Computed values

r2SCAN+rVV10 predicts that monolayer GaS on TaN(110) (remark: the sheet didn't stay whole) has an unrelaxed work of adhesion of 2.387 J m⁻², an interlayer spacing at the contact of 2.284 Å, a WF of the contact of 4.425 eV and a vacuum level change (sheet-covered minus bare surface) of 0.249 eV. r2SCAN+rVV10 gives the 1L-SnSe2/Co(10-10) interface (remark: the sheet didn't stay whole) an unrelaxed work of adhesion of 4.419 J m⁻², an interlayer spacing at the contact of 1.516 Å, a WF of the contact of 4.783 eV and a vacuum level change (sheet-covered minus bare surface) of 0.701 eV.